Crystal & Method & Valence band offset Ev(film) − Ev(substrate) [eV] & Conduction band offset Ec(film) − Ec(substrate) [eV] \\
\hline
YFeO3 (001) covered by Cu3TaSe4 (110) & r2SCAN+rVV10 with HSE06 band edges & 1.12 & -0.12 \\
ferroelectric orthorhombic HfO2 (110) covered by rhombohedral BaTiO3 (11-20) & r2SCAN+rVV10 with HSE06 band edges & 0.58 & -1.80 \\